First-principles data

| Formula | Symmetry | System | Method | Remark | Result |
|---|---|---|---|---|---|
| monoclinic Sr2PbTiO6 | P2_1/c | - | HSE06 | - | calculated minimum direct band gap 3.42 eV |
| CuHgO2 | I41/a | temperature: 300 | Boltzmann equation in PET-OMat, on a structure that the potential relaxed and DFT didn't | - | MLIP-BTE ⟨κ_lat⟩ at 300 K 3.88 W m-1 K-1; phonon thermal conductivity in the direction of highest conductivity at 300 K from Boltzmann transport calculations with an ML potential 4.11 W m-1 K-1; smallest principal value of the MLIP-based BTE lattice thermal conductivity tensor at 300 K 3.43 W m-1 K-1; κL anisotropy (max/min) at 300 K from the phonon BTE with an ML potential 1.20; average isotopically pure lattice thermal conductivity at 300 K (BTE, machine-learning potential) 3.92 W m-1 K-1; avg. phonon linewidth/frequency (300 K, BTE, ML potential) 2.00 % |
| MgBeS2 | Pna21 | (100) surface | r2SCAN | - | surface energy σ 0.58 J/m² |
| trigonal YHfN2Cl | P3m1 | - | HSE06 | - | calculated minimum direct band gap 3.33 eV |
| rhombohedral Mg3NbN3F | R3m | - | r2SCAN | the magnetic order is undecided | magnetic moment per atom 0.00 μB per atom |
| monoclinic AuSbS2 | C2/c | - | HSE06 | - | calculated energy band gap 2.10 eV |
| CaTaN2 | R-3m | - | r2SCAN | - | shear modulus 158 GPa; elastic modulus (E) 381 GPa |
| Ba3Bi4O12 | Im-3m | - | r2SCAN | - | r2SCAN resistivity of a square wire of width 8 nm at 300 K 78.4 μΩ·cm |
| trigonal ScGa2RhO6 | P-3m1 | - | r2SCAN | - | density 5.93 g/cm³; formation energy ΔEcp relative to the most competing phases 27 meV/atom; energy of cohesion 5.43 eV/atom |
| monoclinic Tl2AgGa3Al4S12 | P2_1 | temperature: 300 | r2SCAN | - | maximum directional lattice thermal conductivity at 300 K from the Boltzmann transport equation with r2SCAN 0.57 W m-1 K-1; Tr(κL)/3 of the isotopically pure material at 300 K (BTE, r2SCAN functional) 0.44 W m-1 K-1; four-phonon scattering fraction for heat-carrying modes at 300 K from the Boltzmann transport equation with r2SCAN 18.8 %; MFP below which phonons contribute 50% of κ_lat at 300 K (r²SCAN, BTE) 1.5 nm; lattice contribution to the thermal conductivity along a at 300 K (Boltzmann transport, r2SCAN functional) 0.39 W m-1 K-1; phonon thermal conductivity along b at 300 K from r²SCAN Boltzmann transport calculations 0.57 W m-1 K-1 |
| rhombohedral NbMo2C2 | R-3m | spin-orbit: if heavy | r2SCAN | - | logarithmic average phonon frequency ω_log in r2SCAN, including any spin-orbit correction 22.8 meV; clean-limit λL (r2SCAN, SOC-corrected where applicable) 45 nm; r2SCAN superconducting coherence length in the clean limit, including any spin-orbit correction 48 nm; relative width of the superconducting gap distribution on the Fermi surface in r2SCAN, with any spin-orbit coupling correction 31 %; r2SCAN λ⟨ω²⟩ with spin-orbit correction where applied 970 meV² |
| monoclinic Ba3Sb (20-1) surface | C2/m | - | r2SCAN+rVV10 | - | surface energy σ 0.48 J/m² |